Simulation summary

formula & space group & system & method & remark & substitution energy [eV] \\
\hline
monoclinic Ga$_{2}$In$_{3}$Sc$_{3}$N$_{8}$ & C2/m & C atom occupying a N lattice site (CN) (site 5 of 5), sublattice concentration 1/24 & r2SCAN & - & 3.46 \\
trigonal InCu$_{8}$Mg$_{3}$ & P3m1 & Ca atom occupying a Mg lattice site (CaMg) (next to 12 Cu, 1 In and 3 Mg), sublattice concentration 1/9 & BEEF-vdW & doubtful: it includes the strain energy of another functional's geometry & -0.12 \\